According to CCSD(T)//ωB97X-D3(BJ), the protonolysis reaction SiHClI2(g) + HCl(g) → SiCl2I2(g) + H2(g) (remark: the same calculation in ωB97M-V missed its lab check on activation energies; its basis overbinds saddles with such heavy atoms, so the barrier is probably too low) has an enthalpic barrier at 298 K from infinitely separated reactants along the singlet reaction path of 180.0 kJ mol⁻¹.
At the r2SCAN-D4//ωB97X-D3(BJ) level, the protonolysis reaction Pt(CH3O)(CH3)(CO)2(g) + CH3OH(g) → Pt(CH3O)2(CO)2(g) + CH4(g) (remark: the same calculation in ωB97M-V missed its lab check on activation energies) shows an enthalpic barrier at 298 K from infinitely separated reactants along the singlet reaction path of 156.4 kJ mol⁻¹.
According to PBE0-D3(BJ)//ωB97X-D3(BJ), the gas-phase reaction HfCp2Cl2 + cyclo[OSiH2OSiH2] → Hf(OSiH2OSiH2(cyclo[CHCHCHCHCH]))CpCl2 (second reactant: a molecular model of a siloxane ring of two Si; surface modeled: silica) (remark: not checked against measurements) has an enthalpic barrier at 298 K from infinitely separated reactants along the singlet reaction path of 49.8 kJ mol⁻¹.
At the PBE0-D3(BJ)//ωB97X-D3(BJ) level, the gas-phase protolysis TiFI3 + HF → TiF2I2 + HI (remark: the same calculation in ωB97M-V missed its lab check on activation energies) shows an enthalpic barrier at 298 K from infinitely separated reactants along the singlet reaction path of 27.1 kJ mol⁻¹.
At the PW6B95-D3(BJ)//ωB97X-D3(BJ) level, the gas-phase protolysis SiH2I2 + (CH3)3CNH2 → SiH2INHC(CH3)3 + HI (remark: the same calculation in ωB97M-V missed its lab check on activation energies; the saddle lies below the separated products) shows an enthalpic barrier at 298 K from infinitely separated reactants along the singlet reaction path of 0.2 kJ mol⁻¹.
According to r2SCAN-D4//ωB97X-D3(BJ), WOF4 + GeH3 → WOF3 + GeH3F (abstraction, gas phase) (remark: the same calculation in ωB97M-V missed its lab check on activation energies; the saddle lies below the separated products; strong spin-orbit coupling is left out) has a ΔH‡ (298 K, doublet path, vs. separated reactants) of 3.6 kJ mol⁻¹.
At the PBE0-D3(BJ)//ωB97X-D3(BJ) level, the gas-phase protolysis ScCp2Cl + HCOOH → Sc(HCOO)Cp2 + HCl (remark: the same calculation in ωB97M-V missed its lab check on activation energies; the saddle lies below the separated products) shows an enthalpic barrier at 298 K from infinitely separated reactants along the singlet reaction path of -26.3 kJ mol⁻¹.
According to ωB97M-V//ωB97X-D3(BJ), the protonolysis reaction B(CH3)2(OCH3)(g) + CH3OH(g) → B(CH3)(OCH3)2(g) + CH4(g) (remark: this method missed its lab check on activation energies) has an enthalpic barrier at 298 K from infinitely separated reactants along the singlet reaction path of 114.6 kJ mol⁻¹.
According to r2SCAN-D4//ωB97X-D3(BJ), the gas-phase ligand exchange WBr5 + SiH2I2 → WBr4I + SiH2BrI (remark: not checked against measurements; strong spin-orbit coupling is left out) has a ΔH‡ (298 K, doublet path, vs. separated reactants) of 57.5 kJ mol⁻¹.
At the CCSD(T)//ωB97X-D3(BJ) level, BBr3 + SiF2 → BBr2SiBrF2 (insertion, gas phase) (remark: the same calculation in ωB97M-V missed its lab check on activation energies; its basis overbinds saddles with such heavy atoms, so the barrier is probably too low) shows an enthalpic barrier at 298 K from infinitely separated reactants along the singlet reaction path of 12.2 kJ mol⁻¹.
According to r2SCAN-D4//ωB97X-D3(BJ), the gas-phase abstraction Al(C2H5)3 + H → Al(C2H4)(C2H5)2 + H2 (remark: the same calculation in ωB97M-V missed its lab check on activation energies) has a ΔH‡ (298 K, doublet path, vs. separated reactants) of -35.3 kJ mol⁻¹.
According to r2SCAN-D4//ωB97X-D3(BJ), the gas-phase protolysis Pt(NH2)3F3 + NH3 → Pt(NH2)4F2 + HF (remark: the same calculation in ωB97M-V missed its lab check on activation energies; spin-contaminated; part of the path wasn't followed, so the barrier may be higher) has an enthalpic barrier at 298 K from infinitely separated reactants along the singlet reaction path of 48.0 kJ mol⁻¹.